Computed values

crystal; space group; case; theory; remark; result
clean Pt(111); -; "Cl atom (bonded to 3 Pt of the surface; one of 2 alike) of reacted Cl2 (split into 2 × Cl (on Pt)), coverage 0.94 per nm²"; r²SCAN ΔSCF on r²SCAN+rVV10 geometries; other products may be lower; Cl 2p3/2 BE (vs. EF, one-point calibration to experiment) 198.37 eV
monoclinic hafnia; -; Al–vacancy defect pair (Al_Hf–Vac_O), on the O site with 4 Hf neighbours at a mean 2.20 Å, net spin 1 μB at charge 0 and 0 μB at charge -1, in a metastable form at charge 0; HISS + one-dimensional multiphonon theory with HSE06 coupling; such values missed their lab check badly, and real capture can be far faster; σn(T = 300 K) for direct multiphonon capture of an electron at a defect of charge 0 6.4e-17 cm²
amorphous-phase ZrF4; -; reaction Zr(hfac)3* + F* + Hhfac(g) → Zr(hfac)4* + HF(g) at a top Zr atom (originally bonded to 6 F), 1.39 nm² cell; HSE06-D3(BJ)//r²SCAN+rVV10; "not checked against measurements; a state may be metastable; crowded by its periodic images; one site of one small amorphous model"; reaction energy of the ligand's uptake 0.90 eV
SiH3CH3* → SiH2CH3* + H* on the Si-terminated NbSi2(10-12) surface with 7.8 CH3O/nm² preadsorbed; -; 1.53 nm² cell; harmonic transition-state theory on r²SCAN+rVV10//rev-vdW-DF2; "the same calculation in rev-vdW-DF2 missed its lab check on clean surfaces' barriers; the surface itself rearranges; the layer rearranges into a higher form than its reference, and a lower one may exist; the barrier may be far too high, as the top wasn't joined to the reactant; no saddle, as the path falls straight to the products"; log10 of the reactive sticking probability at 300 °C, assuming no blocking by the layer -13.0
amorphous Ga-Zn-O with Ga:Zn = 2:1; -; "O atom (bonded to 3 Ga; 2.88 Å from the defect) at interstitial H (charge -1; as H on metal; nearest metals Ga at 1.6 Å, Zn at 2.1 Å, Zn at 2.8 Å, Ga at 2.9 Å and Zn at 3.5 Å)"; LAK on r²SCAN geometries; "such values missed their lab check; a learned potential made the glass; usually not the lowest form at this charge; includes a lasting rearrangement of the glass"; ¹⁷O C_Q 5.74 MHz
α-cristobalite SiO2(101) with 4.9 single silanols per nm²; -; band of the antisymmetric Si-Cl stretch of Cl bonded to Si (2 modes per cell) at the reacting site after the step O-H* + Si(nPr)Cl3 → O-SiCl3* + C3H8, 1.6 nm² cell; GGA-PBEsol; "not checked against measurements; the product may have lower forms"; IR intensity per cell with the field normal to the surface 2.0 km/mol
hydroxylated monoclinic ZrO2(-111), with 4.5 bridging OH per nm²; -; "Cl atom (bonded to Al, and to Zr of the surface; accepting an H bond from O) of intact adsorbed AlCl3, coverage 0.75 per nm²"; PBEsol ΔSCF on r²SCAN+rVV10 geometries; "not checked against measurements; a bond of the surface opens"; Cl 2p3/2 binding energy minus that of Cl bonded to Al in gaseous AlCl3 -2.56 eV
H out-diffusion at the Cu(100) surface; -; the most weakly bound atom of an adsorbed layer of 15.4 H atoms/nm² (9 per cell), with the others left on the surface, from its most stable site up to 2.15 Å deep to that on the surface; rev-vdW-DF2; "not checked against measurements; a host atom moved far off its site; metastable, as a structure with another adatom moved lies lower; rough, as the saddle is mainly a motion of other atoms; the saddle leads to a state with another adatom moved"; "ΔZPE‡ 0 eV; ν0(300 °C) 7e+12 s⁻¹"
amorphous Ga-Zn-O with Ga:Zn = 5:1; -; "O atom (bonded to 3 Ga; 2.77 Å from the defect) at an O vacancy (charge +2; the missing O was bonded to 3 Ga; nearest metals Ga at 2.6 Å, Ga at 2.7 Å, Ga at 2.8 Å, Ga at 3.0 Å and Ga at 3.4 Å)"; r²SCAN; "such values missed their lab check; a learned potential made the glass"; "¹⁷O C_Q 6.10 MHz; ηQ 0.45"
InN:Se (P6₃mc) with [Se] = 4.5×10²⁰ cm⁻³ (1.39% of N sites); -; periodic array of neutral dopants, at the undoped r2SCAN lattice, no spin-orbit coupling; TASK on r²SCAN geometries; the same calculation in HSE06 missed its lab check; "rigid-band optical mass m*_opt along c of the undoped crystal at matched electron density 0.288 m_0; m*_opt ⊥ c (undoped host, rigid bands, same n) 0.318 m_0"
bare TiN(100) surface; -; C atom (bonded to 3 H and N) of intact adsorbed HNEtMe, coverage 0.86 per nm²; PBEsol ΔSCF on r²SCAN+rVV10 geometries; "not checked against measurements; the hole is probably overscreened in this small cell"; core-level C 1s binding-energy shift (relative to C bonded to 3 H and N in gaseous HNEtMe, after adding the adsorbate-free surface's work function) -1.47 eV
gallium(III) nitride; -; F–vacancy defect pair (F_N–Vac_Ga), in its lowest form at each charge; r²SCAN; "the spin is unsure; not checked against measurements"; "relaxation volume in charge state +1 with the Fermi level at the valence band maximum 4.8 Å^3; charge-state +1 relaxation volume, Fermi level pinned to the conduction band edge 10.5 Å^3; rate of change of the formation energy with equibiaxial tensile strain in (001), charge +1, Fermi level at the top of the valence band -139 meV/%; strain derivative of the defect formation energy for uniaxial stress along [100] (tensile strain positive), charge state +1, EF at the VBM, minimum over defect orientations -59 meV/%; max. dE_f/dε over orientations (uniaxial stress ∥ [100], tensile ε > 0, q = +1, EF = E_VBM) -22 meV/%"
the reaction CoCp(CO)2* → CoCp(CO)* + CO* on Co/Si-terminated CoSi(100) precovered with 14.1 Si per nm²; -; 1.56 nm² cell; harmonic transition-state theory on rev-vdW-DF2; "this method missed its lab check on clean surfaces' barriers; the surface itself rearranges; only an estimate, as no saddle converged; may be too fast, as any rise to the separated fragments isn't counted"; "base-10 logarithm of the forward reaction rate constant in s⁻¹ at 200 °C 10.8; base-10 logarithm of the forward reaction rate constant in s⁻¹ at 300 °C 11.1; base-10 logarithm of the forward reaction rate constant in s⁻¹ at 400 °C 11.3; common logarithm of the reaction probability per molecule striking the surface from the gas at 300 °C 0.0"
the gas-phase protolysis MoBr4 + HCl → MoBr3Cl + HBr; -; -; ωB97M-V//ωB97X-D3(BJ); "this method missed its lab check on activation energies; part of the path wasn't followed, so the barrier may be higher"; activation enthalpy ΔH‡ at 298 K for the triplet pathway from isolated reactants 57.8 kJ mol⁻¹
N3≡Ga• dangling bond near the SiO2/Al0.25Ga0.75N polar-face interfaces; -; 0.6 Å into the Al0.25Ga0.75N from interface 1, the metal face, (0001), of Al0.25Ga0.75N against SiO2, total charge 0, reaction: Ga-H + H′2 → Ga-H′ + HH′; r²SCAN+rVV10; "one path at one site in one model; not checked against measurements"; reaction energy 0.00 eV
In-Ga-Zn oxide (amorphous, 10:1:1 metal atomic ratio); -; "Ga atom (with a share of the trapped electrons; neighbours O at 1.84, 1.86 and 1.94 Å; nearest metal In at 2.76 Å; 1.69 Å from the defect) at an O vacancy (charge 0; the missing O was bonded to 2 In, 1 Ga and 1 Zn; nearest metals In at 1.4 Å, Ga at 1.7 Å, In at 2.5 Å, Zn at 2.6 Å and In at 3.5 Å)"; HSE06 ΔSCF on r²SCAN geometries; "not checked against measurements; a learned potential made the glass"; ΔBE(Ga 2p) relative to the Ga mean in the defect-free film -0.64 eV
clean Si(111)-(2×2) with adatoms; -; neutral Bi atom on Si's site, 1.54 nm² cell; HSE06-D3(BJ)//r²SCAN+rVV10; "r2SCAN+rVV10 missed its lab check; the reference's carrier lies at the surface, so it depends on that one's depth"; "E_seg(L6→adatom), negative for favourable segregation -2.04 eV; segregation energy from the sixth atomic layer to the top atomic layer (a site that bears an adatom), negative if favourable -1.29 eV; sixth-to-top-layer segregation energy for the threefold site, negative if favorable -1.76 eV; segregation energy from the 6th to the 2nd atomic layer, negative if favorable -0.73 eV; E(layer 3) − E(layer 6) -0.44 eV"
bare α-Al2O3(1-102); -; ordered monolayer of the phosphonic acid C4H11O3P (R-PO(OH)2 → RPO3H* + H*, R = butyl, H* on a surface anion); BEEF-vdW on rev-vdW-DF2 geometries; "this kind of calculation missed its lab check; at one density or more, protons moved, so the layer isn't quite the equation's product"; grafting density σ with the lower energy per molecule (tested at 2.74 and 4.11) 2.74 molecules/nm²
wurtzite ZnO with Mn on 4.17% of the cation sites; -; stress-free, one quasi-random Zn46Mn2O48 cell; GGA-PBEsol; not checked against measurements; "unit-cell edge length a 3.233 Å; c-axis lattice constant 5.222 Å"
V_O–NH complex near the o-Hf0.5Zr0.5O2(100)/a-SiO2 interface; -; 0.3 Å into the orthorhombic Hf0.5Zr0.5O2 from interface 1; HSE; "one site in one model; the passivant doesn't stay bonded at the defect; its depth differs with its charge"; total spin magnetic moment (q = +6) 0.00 μB
gaseous CoF(CO)2; -; name: dicarbonylfluorocobalt; binary-encounter-Bethe (BEB) theory on G0W0 levels//ωB97X-D3(BJ); not checked against measurements; "σ_ion (total, electron impact, 70 eV) 10.4 Å²; σ_ion (total, electron impact, 100 eV) 10.9 Å²; σ_ion (total, electron impact, 200 eV) 9.98 Å²; σ_ion (total, electron impact, 500 eV) 6.66 Å²; σ_ion (total, electron impact, 1000 eV) 4.28 Å²"
the reaction TaCl5* → TaCl4* + Cl* on Si-terminated TaSi2(10-12) precovered with 17.7 Ta per nm²; -; 1.53 nm² cell; rev-vdW-DF2; "the layer has a lower arrangement that the search missed; the surface itself rearranges"; "breaking Ta-Cl bond distance at the TS 3.43 Å; absolute value of the transition-state imaginary frequency, frozen slab 59 cm⁻¹; net adsorbate charge at the transition state from Bader analysis -2.19 e; zero-point energy correction to the forward activation energy -0.01 eV"
decomposition of surface-bound SiHBr3 to surface-bound SiBr3 and H on Si-terminated ZrSi2(021) (c < a < b); -; -; harmonic transition-state theory on optB88-vdW//rev-vdW-DF2; the same calculation in rev-vdW-DF2 missed its lab check on barriers; "base-10 logarithm of the forward reaction rate constant in s⁻¹ at 200 °C 11.2; base-10 logarithm of the forward reaction rate constant in s⁻¹ at 300 °C 11.4; base-10 logarithm of the forward reaction rate constant in s⁻¹ at 400 °C 11.6; log₁₀(k_−1/s⁻¹), reverse step, per site with θ = 1 for each reacting adsorbate, T = 300 °C 0.3; common logarithm of the reaction probability per molecule striking the surface from the gas at 300 °C -0.6"
reaction Si2H6* → SiH3SiH2* + H* on Si-terminated MnP-type RhSi(011) (axes b < a < c) precovered with 4.4 PF3 per nm²; -; 1.58 nm² cell; harmonic transition-state theory on optB88-vdW//rev-vdW-DF2; "the same calculation in rev-vdW-DF2 missed its lab check on clean surfaces' barriers; any barrier to entering the layer is left out"; log10 of the reactive sticking probability at 300 °C, assuming no blocking by the layer -2.5
gas-phase reaction between W(CH3)6 and SiH2 yielding the insertion product W(SiH2CH3)(CH3)5; -; -; ωB97X-D3(BJ); -; "tungsten–carbon distance across the broken bond in the product 3.58 Å; BO_Mayer(W–C) of the broken bond in the product 0.04; length of the new tungsten–silicon bond in the reaction product 2.52 Å; product Mayer bond order for the newly created W–Si bond 0.95; length of the new silicon–carbon bond in the reaction product 1.89 Å; product Mayer bond order for the newly created Si–C bond 1.09"
surface reaction TaI5* + H* ⟶ TaI4* + HI* over Al-terminated Al3Ta(110) with 17.2 nm⁻² of preadsorbed H; -; 1.4 nm² cell; harmonic transition-state theory on optB88-vdW//rev-vdW-DF2; "the same calculation in rev-vdW-DF2 missed its lab check on clean surfaces' barriers; the surface itself rearranges; it may split as it lands; the barrier may be too high, as the path starts above the reactants' lowest state; the layer rearranges into a higher form than its reference, and a lower one may exist; the search may have missed a lower arrangement of the layer; may include a further rebuilding of the surface; the path's real top is probably higher; only an estimate, as no saddle converged; may be too fast, as any rise to the separated fragments isn't counted"; "log10 of the forward rate coefficient in s⁻¹ per surface site at 200 °C, for unit coverages of the reactants -20.9; log10 of the forward rate coefficient in s⁻¹ per surface site at 300 °C, for unit coverages of the reactants -14.9; log10 of the forward rate coefficient in s⁻¹ per surface site at 400 °C, for unit coverages of the reactants -10.7"
rhombohedral LAO; R-3c; Au substitutional on La (Au_La), with the pure elements as reservoirs; rev-vdW-DF2 with HSE06 band edges; not checked against measurements; "defect formation energy with EF halfway between the VBM and CBM 9.55 eV; equilibrium charge state for a mid-gap Fermi level -2 e"
β-silicon nitride; -; Bi substitutional on Si (Bi_Si), charge 0, spin 1/2, about Cs symmetry, nucleus: Si with 4 N at 1.67 to 1.75 Å, 1.67 Å from the atom with the most spin, mean of 2 alike; DD-PBE0 on HSE06 geometries; "this charge is never the stable one; the isotropic part lacks core polarization"; "isotropic part of the ²⁹Si hyperfine tensor 8.02 MHz; anisotropic HF interaction constant b for ²⁹Si (defined by A∥ = a + 2b) -1.03 MHz"
bare rutile GeO2(110); -; "etch step *GeCl2 + HCl(g) → *GeCl2-Cl + H (on 1 O) (HCl splitting its H-Cl bond; once the site has reacted with 2 HCl), 1.07 nm² cell"; RPBE//r²SCAN+rVV10; "not checked against measurements; an adsorbed atom ends beneath the surface; other bonds change too; sensitive to the slab's thickness"; ΔE of the same dissociation, separated reactants to lowest-energy product found, bonding not necessarily as in the equation -0.40 eV
tetragonal STO; I4/mcm; Pd substitutional on Ti (Pd_Ti), charge -1, spin 1/2, about C1 symmetry, nucleus: Sr with 12 O at 2.56 to 2.90 Å, 3.39 Å from the atom with the most spin; HSE; "some of the distortion may be the host's own; the isotropic part lacks core polarization"; "smallest-magnitude principal value of the ⁸⁷Sr hyperfine tensor 0.42 MHz; strontium-87 hyperfine tensor eigenvalue with the middle absolute value 0.54 MHz; strontium-87 hyperfine tensor eigenvalue with the largest absolute value 0.55 MHz"
amorphous InGaZnO4 of low density (5.24 g/cm³); -; random O atom, defect-free; LAK with a full core hole on r²SCAN geometries; "such values missed their lab check; a learned potential made the glass"; "site-averaged O K-edge XANES onset energy (64 sites, 0.25 Mb cross-section criterion, 1 eV broadening, energy scale aligned with the measured ZnO peak) 532.04 eV; minimum O K-edge absorption onset over 64 sites (cross-section threshold 0.25 Mb, 1 eV broadening, calibrated to the measured ZnO peak) 531.27 eV; highest O K-edge XAS onset energy among 64 sites (at a cross section of 0.25 Mb, broadened by 1 eV, aligned to the experimental ZnO peak) 533.19 eV; O K-edge NEXAFS onset scatter (1σ, N = 64 sites) 0.48 eV; onset energy of oxygen K-shell absorption (0.25 Mb crossing, 1 eV spectral broadening, calibrated with the measured ZnO peak, average of the 6 atoms with bonds to 2 Ga and 1 Zn) 532.59 eV; ⟨E_onset⟩ of the O K edge (mean of 3 sites coordinated to 3 Ga, σ_abs = 0.25 Mb, broadening 1 eV, aligned to exp. ZnO peak) 533.00 eV"
gaseous Zr(NMe2)2(OH)2; -; name: bis(dimethylamido)dihydroxozirconium; binary-encounter-Bethe (BEB) theory on G0W0 levels//ωB97X-D3(BJ); not checked against measurements; "σ_ion (total, electron impact, 70 eV) 26.8 Å²; σ_ion (total, electron impact, 100 eV) 26.3 Å²; σ_ion (total, electron impact, 200 eV) 21.1 Å²; σ_ion (total, electron impact, 500 eV) 12.5 Å²; σ_ion (total, electron impact, 1000 eV) 7.62 Å²"